| Crystal | Space group | System | Functional | Density of states within about 0.4 eV of the Fermi level [states/eV per atom] |
|---|---|---|---|---|
| RuTa₃Se₈ | Cm, no. 8 | neutral native Ta interstitial, 24 atoms/cell | HSEsol | 0.272 |